Computed values

formula, symmetry, case, theory, remark, result
tantalum cobalt arsenide Ta₄Co₅As₅, I4̄, "As-site Si, 8g (0.09, 0.21, 0.75)", r2SCAN with HSE06 band edges, further charges may be stable, unpaired electron count at charge +1 2; unpaired electron count at charge 0 1; unpaired electron count at charge -1 0.00
bismuthinite (bismuth(III) sulfide), Pnma, "Bi-site vanadium, 4c position, (x, y, z) = (0.01, 0.25, 0.17), growth chemical potentials minimizing the defect's E_form", r2SCAN+rVV10 with HSE06 band edges, -, defect formation energy at mid-gap 1.30 eV
wurtzite aluminum nitride, -, W interstitial defect, DD-RSH-CAM, further charges may be stable, (+/2+) charge transition level above the VBM 3.59 eV; (+/2+) charge transition level below the CBM 2.88 eV; (0/+) charge transition level above the VBM 4.50 eV; (0/+) charge transition level below the CBM 1.97 eV
BiFe0.375Al0.625O3, R3c, random alloy, r2SCAN+U, -, mixing enthalpy 13.6 meV atom⁻¹; solid-solution interaction parameter W 0.289 eV per shared site; ρ 8.37 g/cm^3; (V − V_Vegard)/V_Vegard 0.5 %